Simulation summary

Sc2GeSiO7 (space group Cm) was studied in SevenNet-l3i5 (machine-learned potential), where its Hill-averaged shear modulus GH equals 59.59 GPa, its aggregate Young's modulus Y (VRH) equals 157.5 GPa, its Poisson's ratio from the Hill-averaged bulk and shear moduli equals 0.322, its longitudinal sound velocity vl (polycrystalline) equals 7.819 km/s, its polycrystalline shear wave velocity equals 4.010 km/s and its θD^el equals 578.8 K.
Pt3TeSe3S2 (space group R3) was studied in PBEsol, where its density equals 9.293 g/cm^3, its average nearest-neighbor distance ⟨dNN⟩ equals 2.470 Å, its a equals 6.469 Å, its c equals 14.99 Å, its mean bond length at the Se site for 3-fold coordination equals 2.513 Å and its mean bond length at the Te site for 3-fold coordination equals 2.639 Å.
Within r2SCAN, the (11-20) HfNbN2 surface (space group P-3m1) (4.5 Å thick) (remark: doubtful: it includes the strain energy of another functional's geometry) is found to have a surface energy γ of 2.65 J/m^2.
the (0 1 0) Mg2ZnO3 surface (space group Immm) (4.3 Å thick) was studied in PBE, where its electron affinity equals 2.83 eV.